According to r2SCAN shifted to the HSE06 gap, F1 H1 K1 O3 P1 (P2₁, #4) has a lowest photon energy with direct absorption coefficient α_dir ≥ 1 μm⁻¹ of 8.04 eV, a theoretical blueshift of the absorption onset from the bandgap of 0.86 eV, a lowest photon energy with direct absorption coefficient α_dir ≥ 10 μm⁻¹ of 9.31 eV, an α_dir(589 nm) of 0.00 per μm and a photovoltaic efficiency limit of a 0.5 μm film from direct optical transitions of 0.0 %.
According to r2SCAN+rVV10, C₈H₈N₆NiS₂ (P2₁/c, #14) has a hull distance of 195 meV per atom, a cohesion energy of 4.84 eV atom⁻¹ and a mass per unit volume of 1.89 g/cm3.